Crystal & Case & Functional & Isotropic ¹⁴N hyperfine coupling a [MHz] & Axial ¹⁴N hyperfine coupling b (A∥ = a + 2b) [MHz] & Quadrupole coupling eQVzz/h of ¹⁴N [MHz] & Field-gradient asymmetry η & Net spin on the atom (in its Voronoi cell) [electrons] & Net s spin on the atom (in its PAW sphere) [electrons] \\
\hline
aluminum nitride & vacant N site (Va_N), charge 0, spin 1/2, about Cs symmetry, nucleus: N with 4 Al at 1.88 to 1.89 Å, 3.74 Å from the atom with the most spin, mean of 2 alike & HSE06 & 13.2 & 1.54 & -0.16 & 0.87 & 0.033 & 0.004 \\